DFT results

* reaction cyclo[CH(Si)CHCHCHCH]* → (Cp)* + Si* on Si-terminated hexagonal MoSi2(10-11): optB88-vdW//rev-vdW-DF2 (remark: not checked against measurements) ΔrE for separately adsorbed species 0.61 eV
* amorphous Al2O3 with 7.2 OH/nm², reaction O-H* + HfCl4 → O-HfCl3* + HCl at a full inhibitor layer of acetic acid (bound by AcOH + OH* → C2H3O2* + H2O; 5.4 per nm²), less one molecule per cell,, A = 1.11 nm², P = 10 Pa: transition-state theory on optB88-vdW//r²SCAN+rVV10 (remark: not checked against measurements; one patch of a glass that a learned potential made; the reference layer relaxed to a lower form; the slab has a lower form; with estimated vibrations) log10 of the net rate per site in s⁻¹ at 150 °C, for this reaction in the absence of competing ones -8.8, log10 of the net rate per site in s⁻¹ at 250 °C, for this reaction in the absence of competing ones -4.6, log10 of the net rate per site in s⁻¹ at 350 °C, for this reaction in the absence of competing ones -2.2
* amorphous InGaZnO4 of low density (5.53 g/cm³), Zn atom (bonded to 4 O; 2.88 Å from the defect) at interstitial H (charge -1; as a hydroxyl; nearest metals Ga at 2.4 Å, Zn at 2.5 Å, Zn at 2.5 Å, Zn at 2.9 Å and Ga at 3.1 Å): r2SCAN (remark: such values missed their lab check; a learned potential made the glass; it may ionize in a larger cell; metals trap two of the electrons, and in HSE06 such forms are almost never as stable as charge +1; includes a lasting rearrangement of the glass) ⁶⁷Zn NQCC (C_Q) 24.9 MHz, EFG asymmetry parameter η 0.60
* tetragonal (P42/nmc) Hf0.5Zr0.5O2 co-doped with La on 3.12% and Gd on 3.12% of the cation sites, with compensating vacancies on 1.56% of the O sites, stress-free, Hf15Zr15LaGdO63 SQS supercell, one configuration: r2SCAN (remark: not checked against measurements; the tetragonal cell is distorted, and is tetragonal only on average) shortest cell edge in the pseudocubic setting 5.119 Å, bpc (apc ≤ bpc ≤ cpc) 5.122 Å, long-axis lattice parameter of the pseudocubic cell 5.216 Å